DFT results

compound; symmetry; case; functional; remark; result
B-ditantalum pentoxide; C2/c; Mn at the Ta position (MnTa), best-case growth conditions for incorporation, μ_Mn = -4 eV and μ_Ta = -8.07 eV with the elemental standard states as zero; r²SCAN with HSE06 band edges; not checked against measurements; formation energy with the Fermi level at midgap 1.20 eV
4H-carborundum; -; Ga at the C position (GaC), 2b site, 4 Si neighbours, mean distance 1.88 Å, μi = μi(elemental phase); rev-vdW-DF2 with HSE06 band edges; "not converged with the cell's size; not checked against measurements"; "formation energy with the Fermi level at midgap 6.40 eV; thermodynamically stable charge state at EF = E_VBM + Eg/2 0.00 e"
cubic diindium trioxide; -; Ge at the In position (GeIn), Wyckoff site 8a, coordination number 6 with O ligands, mean distance 2.18 Å, each chemical potential equal to the energy per atom of the pure element; r²SCAN with HSE06 band edges; not checked against measurements; "formation energy with the Fermi level at midgap -0.71 eV; thermodynamically stable charge state at EF = E_VBM + Eg/2 1 e"
ordered Hf0.5Zr0.5O2; P-1; Y at the Zr position (YZr), chemically ordered alloy, elemental reservoirs (Δμi = 0 for all species); DFT-HSE06; "a hybrid suits this metal reservoir poorly; not checked against measurements"; "formation energy with the Fermi level at midgap 0.82 eV; thermodynamically stable charge state at EF = E_VBM + Eg/2 -1 e; defect formation energy of the +1 charge state for EF at the valence band edge 1.79 eV; defect formation energy of the -1 charge state for EF at the valence band edge 3.55 eV"
2H-MoS2; P63/mmc; Hf on Mo's site, with the pure elements as reservoirs; DFT-HSE06; "a hybrid suits this metal reservoir poorly; not checked against measurements"; "formation energy with the Fermi level at midgap -1.05 eV; thermodynamically stable charge state at EF = E_VBM + Eg/2 -1 e; defect formation energy of the 0 charge state for EF at the valence band edge -0.55 eV; defect formation energy of the -1 charge state for EF at the valence band edge -0.33 eV; defect formation energy of the -2 charge state for EF at the valence band edge 0.40 eV"
B4C; Cm; Sn on C's site, on the 2a site with 6 B neighbours at a mean 1.74 Å, with the pure elements as reservoirs; r²SCAN with HSE06 band edges; "not converged with the cell's size; not checked against measurements"; "formation energy with the Fermi level at midgap 6.22 eV; thermodynamically stable charge state at EF = E_VBM + Eg/2 0.00 e"
IGZO; R3m; Co at the Ga position (CoGa), Δμi = 0 for all elements, relative to the elemental phases; r²SCAN with HSE06 band edges; not checked against measurements; "formation energy with the Fermi level at midgap 2.61 eV; thermodynamically stable charge state at EF = E_VBM + Eg/2 0.00 e"
h-BN; P63/mmc; Re on B's site, with the pure elements as reservoirs; r²SCAN+rVV10 with HSE06 band edges; "not converged with the cell's size; not checked against measurements"; "formation energy with the Fermi level at midgap 8.29 eV; thermodynamically stable charge state at EF = E_VBM + Eg/2 0.00 e"